Compound  Symmetry  Method  Average volume per atom [Å³/atom]
lithium lanthanum tin telluride LiLaSnTe3  No. 11  r2SCAN+rVV10  31.7
Cu2HgCl4  P-42m  r2SCAN  24.1
intermetallic V3Ga  No. 123  r2SCAN  13.8
Sr2Mg3Cd  R-3m  r2SCAN  30.1
potassium thallium copper fluoride KTl2Cu2F7  No. 139  r2SCAN+U  15.3
potassium neptunium tin sulfide K2Np3SnS8  No. 160  r2SCAN+rVV10  30.6
potassium lead neptunium selenide K3Pb2NpSe6  No. 12  r2SCAN+rVV10  30.2
sodium thallium vanadium chloride NaTl3V2Cl9  No. 12  r2SCAN+U+rVV10  24.7